orthorhombic Mg3Ti2O7 (Cmc21) by GGA-PBEsol → computed bandgap 2.9 eV
W2SSe3 (P3m1) by HSE06@PBE → computed bandgap 1.2 eV
monoclinic Cd6HgSeTe6 (Cm) by PET-OMAD-S (machine-learned potential) (remark: without LO-TO splitting) → maximum zone-center phonon frequency (no LO-TO splitting) 174 cm⁻¹
wurtzite GaN (P63mc), +1.5% biaxial strain in the (0001) plane by GGA-PBE → unit-cell parameter a 3.267 Å, unit-cell parameter c 5.210 Å, density 5.774 g cm⁻³, mean NN distance 1.980 Å, minimum first-shell coordination distance d_min of N 1.980 Å, first-shell N bond distance (max.) 1.987 Å; vs measured: unstrained GaN (hexagonal, P63mc): a = 3.18, c = 5.166 Å; unstrained GaN (wurtzite, P63mc): density = 6.095 g/cm³ (300 K)